First-principles data

Crystal	Case	Method	Remark	Result
subsurface interstitial Cl under the Al-terminated γ-TiAl(110) surface	indices of the four-atom cell, 1.5 Cl atoms/nm², most stable site up to 2.15 Å deep	RPBE on rescaled rev-vdW-DF2 geometries	the same calculation in rev-vdW-DF2 missed its lab check on pure metals; metastable, as a structure with a displaced host atom lies lower	Cl absorption energy relative to gas-phase HCl − ½ H2 (negative = exothermic) 3.08 eV; relative energy (on-surface chlorine taken as zero) 4.13 eV
ferromagnetic Ni(100) with subsurface interstitial B	energetically most favourable site 2.15–4.3 Å into the slab, at 1.8 B atoms per square nanometre	rev-vdW-DF2	this method missed its lab check on pure metals	energy of absorption per B atom from BH3 gas with release of 3/2 H2 gas (negative if exothermic) -0.94 eV; relative energy (on-surface boron taken as zero) 0.84 eV